First-principles data

* Pbcn ZrO2 (110) slab in vacuum (3 cation layers), indexed on a 5.0 × 5.6 × 5.2 Å cell, bare: one-shot HSE06 on r²SCAN+rVV10 orbitals and geometries (remark: this method missed its lab check; the Pbcn crystal isn't quite a minimum; it may have no barrier to the lower form; only metastable; the k-mesh can miss a band edge) ionisation energy (from the bulk band edge, mean of both faces) 7.42 eV
* freestanding Hf0.5Zr0.5O2 membrane with (011) faces and 8 cation layers, derived from the monoclinic P21/c polymorph, Hf and Zr in alternate planes, at +3% biaxial strain, bare: HSE06 on r²SCAN+rVV10 geometries (remark: not checked against measurements; the k-mesh can miss a band edge) ionisation energy (face with the higher vacuum level) 7.01 eV, ionisation energy (face with the lower vacuum level) 6.95 eV, electron affinity (face with the higher vacuum level) 1.86 eV, electron affinity (face with the lower vacuum level) 1.80 eV, calculated band gap (counting any surface states) 5.15 eV
* wurtzite ZnO (11-20) slab model (space group P63mc, 8 cation layers, no substrate), bare: one-shot HSE06 on r²SCAN+rVV10 orbitals and geometries (remark: not checked against measurements; the k-mesh can miss a band edge) ionisation energy (mean of both faces) 7.31 eV, electron affinity (mean of both faces) 4.46 eV, calculated band gap (counting any surface states) 2.86 eV
* freestanding HfO2 membrane with (-111) faces and 8 cation layers, derived from the monoclinic P21/c polymorph, in-plane lattice relaxed, with areas as cut, bare: one-shot HSE06 on r²SCAN+rVV10 orbitals and geometries (remark: this method missed its lab check; the k-mesh can miss a band edge) ionisation energy (from the bulk band edge, mean of both faces) 8.02 eV
* free-standing HfO2 slab (parent phase: polar orthorhombic Pca21, orientation: (001), cation layers: 6), polar axis c, 1×2 cell, with 2 × (OH⁻ added on the positive face and H⁺ added on the negative face), doped with 2 Lu for Hf and 1 O vacancy per 52 Å² cell, dopants in the middle layers: r²SCAN+rVV10 (remark: not checked against measurements; sensitive to the arrangement of H; the k-mesh can miss a band edge; 4f levels left out) ionisation energy (polarization's positive face) 6.68 eV, ionisation energy (polarization's negative face) 7.09 eV, electron affinity (polarization's positive face) 2.36 eV, electron affinity (polarization's negative face) 2.77 eV, calculated band gap (counting any surface states) 4.32 eV
* free-standing HfO2 slab (parent phase: tetragonal P42/nmc, orientation: (101), cation layers: 6), indexed on a 3.6 × 3.6 × 5.2 Å cell, 1×2 cell, bare, doped with 2 Y for Hf and 1 O vacancy per 89 Å² cell, dopants in the outermost cation layer: one-shot HSE06 on r²SCAN+rVV10 orbitals and geometries (remark: not checked against measurements; the doped film is only metastable; the k-mesh can miss a band edge) ionisation energy (face near the dopants) 7.79 eV, ionisation energy (far face) 7.93 eV, electron affinity (face near the dopants) 1.67 eV, electron affinity (far face) 1.82 eV, calculated band gap (counting any surface states) 6.12 eV
* 4-cation-layer unsupported (101) slab of anatase TiO2 (space group I41/amd), 2×1 cell, with 1 H2O taken up on each face per 39 Å² cell: r²SCAN+rVV10 (remark: the same calculation in HSE06 missed its lab check; sensitive to the arrangement of H; the k-mesh can miss a band edge) ionisation energy (from the bulk band edge, mean of both faces) 7.19 eV
* free-standing α-Al2O3(11-20) slab (corundum, R-3c) with 8 cation layers, indexed on a 4.8 × 4.8 × 13.0 Å cell, bare: r²SCAN+rVV10 (remark: not checked against measurements; the k-mesh can miss a band edge) ionisation energy (mean of both faces) 7.27 eV, electron affinity (mean of both faces) 3.22 eV, calculated band gap (counting any surface states) 4.05 eV